DFT results

Compound; Space group; System; Theory; Remark; Result
tetragonal Ni3Pt2Fe; P4/mmm; Ag substitutional on Pt, 12.5% Ag doping; DFT (PBEsol); -; "lattice constant a 2.638 Å; lattice constant c 10.59 Å; mean distance from the doped site to its 12 nearest neighbours 2.650 Å; change in volume per atom 0.305 %"
GeSi2N4; P21/m; (010) surface, 4.4 Å film; PBE+D3(BJ); -; electron affinity 5.38 eV
CuInO2; P3m1; (11-20) surface, 5.2 Å film; DFT (PBE); -; surface energy 0.61 J/m2
monoclinic ZnMg7O8; C2/m; neutral vacancy on the O sublattice (site 4 of 4), 32-atom supercell, referenced to the pure elements; MACE-MPA-0 (machine-learned potential); -; formation energy 6.55 eV
orthorhombic Ni3PtCo2Fe6; Amm2; Ru substitutional on Fe (site 2 of 3), 16.7% Ru doping; DFT (LDA); -; "density of states within about 0.4 eV of the Fermi level 1.278 states/eV per atom; spin polarisation near the Fermi level 1.34 %; net spin moment of the cell 15.04 μB; largest spin moment on one atom 2.365 μB"
tetragonal WGeSi; I4mm; (110) surface, 11.6 Å thin film; RPBE; -; work function 4.39 eV
MoRuAl4; Cmmm; -; DFT (PBE); -; density of states within about 0.4 eV of the Fermi level 0.839 states/eV per atom
monoclinic Zn2Mg2SiGeO8; Cm; -; DFT (r2SCAN); -; volume 10.8 Å³/atom
tetragonal ZnCuBaAs2; I-4m2; -; DFT (LDA); -; density of states within about 0.4 eV of the Fermi level 0.399 states/eV per atom
orthorhombic TiHfSi4; Amm2; (010) surface, 5.4 Å thin film; DFT (PBE); -; surface energy 1.99 J/m2
cubic Re2TaTi; Fm-3m; (110) surface, 8.9 Å thin film; DFT (PBE); -; surface energy 3.02 J/m2
orthorhombic WTaN2; Imm2; (100) surface, 4.3 Å thin film; DFT (r2SCAN); -; "mean distance to the nearest neighbour 2.101 Å; distance between the film's outermost nuclei 2.801 Å; shortest distance between two atoms 2.076 Å"
PbCdSe2; R-3m; -; DFT (LDA); -; "calculated widest gap near the Fermi level 0.317 eV; calculated gap between filled and empty levels 0.317 eV"
trigonal In2SeS; P-3m1; sheet, 2-layer stack; DFT (r2SCAN); -; electron affinity 4.62 eV
In5PAs4; R3m; -; DFT (r2SCAN); doubtful: the gap is so narrow that the bands may be inverted; electron effective mass 0.02 m_e
tetragonal AlTi5I2; I4/mmm; sheet, 1L nanosheet; optB88-vdW; doubtful: it includes the strain energy of another functional's geometry; formation energy -0.43 eV/atom